- tetragonal MgInZr₈Ag₂ [I4/mmm, #139], lattice parameters set to MgInZr₈Cu₂ values: DFT-PBEsol calculated Eg 0.00 eV